Calculated properties

## 1T-hafnium diselenide [#164]
r2SCAN+rVV10 results
electron density of states mass: 1.8 m_e
effective density of conduction states at 300 K: 5.9e+19 per cm³
distance to the next conduction band: 2.56 eV
hole mass: 0.51 m_e
hole density of states mass: 1.9 m_e
effective density of valence states at 300 K: 6.8e+19 per cm³

## C₁₂H₁₅N₅O₅ [#2]
r2SCAN+rVV10 results
electron density of states mass: 6.0 m_e
effective density of conduction states at 300 K: 3.7e+20 per cm³
distance to the next conduction band: 0.07 eV
hole mass: 9.2 m_e
hole density of states mass: 7.7 m_e
effective density of valence states at 300 K: 5.4e+20 per cm³

## BaAgAuSiTe₄ [#5]
r2SCAN+rVV10 results
electron density of states mass: 0.68 m_e
effective density of conduction states at 300 K: 1.4e+19 per cm³
distance to the next conduction band: 1.44 eV
hole mass: 0.52 m_e
hole density of states mass: 0.95 m_e
effective density of valence states at 300 K: 2.3e+19 per cm³

## AgAl(SO4)2 [C2/m]
DFT-r2SCAN results
electron density of states mass: 0.62 m_e
effective density of conduction states at 300 K: 1.2e+19 per cm³
distance to the next conduction band: 2.88 eV
hole mass: 5.7 m_e
hole density of states mass: 9.4 m_e
effective density of valence states at 300 K: 7.3e+20 per cm³

## Sc₂P₃N₇ [#113]
DFT-r2SCAN results
electron density of states mass: 1.3 m_e
effective density of conduction states at 300 K: 3.7e+19 per cm³
distance to the next conduction band: 0.43 eV
hole mass: 1.8 m_e
hole density of states mass: 3.9 m_e
effective density of valence states at 300 K: 1.9e+20 per cm³

## HfTaO3N [P21]
DFT-r2SCAN results
electron density of states mass: 1.6 m_e
effective density of conduction states at 300 K: 5.3e+19 per cm³
distance to the next conduction band: 0.20 eV
hole mass: 1.9 m_e
hole density of states mass: 3.2 m_e
effective density of valence states at 300 K: 1.4e+20 per cm³

## Li₂PtPoO₆ [#34]
DFT-r2SCAN results
electron density of states mass: 0.69 m_e
effective density of conduction states at 300 K: 1.4e+19 per cm³
distance to the next conduction band: 0.92 eV
hole mass: 2.4 m_e
hole density of states mass: 3.8 m_e
effective density of valence states at 300 K: 1.9e+20 per cm³

## RbCdP [P-6m2]
r2SCAN+rVV10 results
electron density of states mass: 0.10 m_e
effective density of conduction states at 300 K: 8.5e+17 per cm³
distance to the next conduction band: 1.81 eV
hole mass: 0.43 m_e
hole density of states mass: 1.3 m_e
effective density of valence states at 300 K: 3.5e+19 per cm³